r2SCAN+U predicts that Ga2VMoO6 in C2/c has a mean V spin magnetic moment including the spin polarization it induces of 2 μB and a mean Mo spin magnetic moment including the spin polarization it induces of 3 μB.
DFT (r2SCAN) predicts that GdScO3 in P63/mmc has a mean Gd spin magnetic moment including the spin polarization it induces of 7 μB.
r2SCAN+U gives BaEuAg2Se2F2 in P4mm a mean Eu spin magnetic moment including the spin polarization it induces of 6.99 μB.
DFT (r2SCAN) predicts that BaSr3Ni in Pm-3m has a mean Ni spin magnetic moment including the spin polarization it induces of 0.37 μB.
r2SCAN+U gives EuAuIn4 in Cmcm a mean Eu spin magnetic moment including the spin polarization it induces of 7.07 μB.
r2SCAN+U+rVV10 gives NaTlMnBr6 in P312 a mean Mn spin magnetic moment including the spin polarization it induces of 5 μB.
DFT (r2SCAN) gives CsCrOsO6 in P312 a mean Cr spin magnetic moment including the spin polarization it induces of 2.82 μB.
r2SCAN+U gives iron(II) pyrophosphate in P2_1/c a mean Fe spin magnetic moment including the spin polarization it induces of 4 μB.
r2SCAN+U+rVV10 predicts that Li2CaMoCl8 in P-1 has a mean Mo spin magnetic moment including the spin polarization it induces of 2 μB.
DFT (r2SCAN) predicts that Ti2V2Ni in I4/mmm (remark: With all its spins parallel, the crystal lies 1.8 meV per spin above this order in r2SCAN, which is far less than in the model. So its spins don't follow the model, and none of these values can be relied on) has a mean V spin magnetic moment including the spin polarization it induces of 0.75 μB.
DFT (r2SCAN) gives Rb2KRuOF5 in I4mm a mean Ru spin magnetic moment including the spin polarization it induces of 2 μB.
r2SCAN+U gives Ba2MgFe2B2P4O18 in P-1 a mean Fe spin magnetic moment including the spin polarization it induces of 4 μB.
r2SCAN+U gives Ba2MoF8 in C2/m a mean Mo spin magnetic moment including the spin polarization it induces of 2 μB.
DFT (r2SCAN) predicts that CaRhO3 in Cmcm has a mean Rh spin magnetic moment including the spin polarization it induces of 1 μB.
r2SCAN+U predicts that strontium cobaltate in C2/c has a mean Co spin magnetic moment including the spin polarization it induces of 1 μB.
r2SCAN+U gives KEuCuH4 in P2_1/m a mean Eu spin magnetic moment including the spin polarization it induces of 6.99 μB.